{"formula": "Hf2TiSe6", "sg": "P-3m1", "case": "on the lattice of Hf2TiS6", "xc": "MS2", "calculated band gap [eV]": 0.00}
{"formula": "trigonal As3 Ga2 In4 N3", "sg": "P3m1", "xc": "HSEsol", "calculated band gap [eV]": 0.00}
{"formula": "tetragonal Sn2 Ti1 Zr5", "sg": "I4/mmm", "xc": "HSE12s", "calculated band gap [eV]": 0.00}
{"formula": "tetragonal Mg5 Se1 Te4", "sg": "I-4m2", "case": "-2% biaxial strain in the (001) plane", "xc": "HSE06", "calculated band gap [eV]": 3.04}
{"formula": "monoclinic silver tetrachloroaurate", "sg": "C2/c", "case": "+2% biaxial strain in the (001) plane, other dimensions held", "xc": "SOGGA11-X", "calculated band gap [eV]": 3.89}
{"formula": "monoclinic Ba1 H5 La1", "sg": "C2/c", "xc": "GW (G0W0@HSE06)", "calculated band gap [eV]": 3.44}
{"formula": "orthorhombic Pd1 Pt1 Ti2", "sg": "Cmmm", "xc": "PBEsol+DMFT", "calculated band gap [eV]": 0.00}
{"formula": "Al8C2S7O", "sg": "Cm", "xc": "DD-RSH-CAM", "calculated band gap [eV]": 3.68}
{"formula": "CuSCO3F3", "sg": "R-3", "xc": "RS-DDH", "calculated band gap [eV]": 6.16}
{"formula": "rhombohedral Cl6 Hf1 Hg1", "sg": "R-3", "case": "+4.5% uniaxial strain along [0001]", "xc": "HISS", "calculated band gap [eV]": 3.91}
{"formula": "AuAg4Sn", "sg": "Pm", "xc": "AM05", "calculated band gap [eV]": 0.00}
{"formula": "orthorhombic Ag2 S2 Se2 Si1 Zn1", "sg": "Fmm2", "xc": "HSE06", "calculated band gap [eV]": 1.56}
{"formula": "trigonal Cu2 Ga1 O4 Sc1", "sg": "P-3m1", "xc": "HSE06", "calculated band gap [eV]": 2.51}
{"formula": "InAlSb2", "sg": "P4/mmm", "xc": "optB88-vdW", "calculated band gap [eV]": 0.00}
{"formula": "GeSi3", "sg": "P-4m2", "case": "+2.4% uniaxial strain along [100]", "xc": "r2SCANh", "calculated band gap [eV]": 0.90}
{"formula": "hexagonal lanthanum oxide", "sg": "P-3m1", "case": "+1.5% uniaxial strain along [11-20]", "xc": "HSE06", "calculated band gap [eV]": 5.27, "experimental value": "unstrained La2O3 (P-3m1): band gap = 6.0 eV"}
{"formula": "tetragonal B2 N1 P1", "sg": "P-4m2", "case": "+2.4% biaxial strain in the (110) plane, other dimensions held", "xc": "HSEsol", "calculated band gap [eV]": 1.92}
{"formula": "tetragonal Co1 Mo2", "sg": "I4/mcm", "xc": "PBEsol", "calculated band gap [eV]": 0.00}
{"formula": "Li2GeSeTe", "sg": "P21/m", "xc": "HSE06", "calculated band gap [eV]": 1.61}
{"formula": "Mo3Ir", "sg": "Pm-3n", "xc": "HSEsol", "calculated band gap [eV]": 0.00, "experimental value": "band gap = 0 eV (a metal, no gap)"}
{"formula": "cubic Hg1 Mg3 Te4", "sg": "P-43m", "xc": "TM", "calculated band gap [eV]": 1.45}
{"formula": "Ga3AlPAs3", "sg": "P3m1", "xc": "HSE06", "calculated band gap [eV]": 1.63}
{"formula": "monoclinic Ti1 Zn10 Zr1", "sg": "C2/m", "xc": "rVV10", "calculated band gap [eV]": 0.00}
{"formula": "rhombohedral Al1 In3 N5 Sc1", "sg": "R3m", "xc": "DD-RSH-CAM", "calculated band gap [eV]": 1.64}
{"formula": "orthorhombic Ge1 Mn2 Se4", "sg": "Cmmm", "case": "on the lattice of Mn2SnSe4", "xc": "r2SCAN", "calculated band gap [eV]": 0.00}
{"formula": "pyrite-type germanium dioxide", "xc": "HISS+SOC", "calculated band gap [eV]": 4.70, "experimental value": "GeO2 (amorphous): optical gap = 5.63 eV"}
{"formula": "beta-cristobalite silica", "sg": "I-42d", "xc": "GLLB-SC", "calculated band gap [eV]": 10.30, "experimental value": "SiO2 (amorphous): band gap = 8.9 eV (approximate)"}
{"formula": "hexagonal Mo1 N4 Ti3", "sg": "P-6m2", "case": "on the lattice of W3MoN4", "xc": "r2SCAN", "calculated band gap [eV]": 0.00}
{"formula": "orthorhombic Au2 Ga1 Sn1 Sr1", "sg": "Imm2", "xc": "OFR2", "calculated band gap [eV]": 0.00}
{"formula": "rhombohedral molybdenum triboride", "sg": "R-3m", "case": "+0.8% biaxial strain in the (0001) plane", "xc": "WC", "calculated band gap [eV]": 0.00}
{"formula": "rhombohedral Ba1 Si6 Y2", "sg": "R-3m", "xc": "sX-LDA", "calculated band gap [eV]": 0.00}
{"formula": "AlCl3", "sg": "R-3", "case": "at 3 GPa", "xc": "rVV10", "calculated band gap [eV]": 4.99}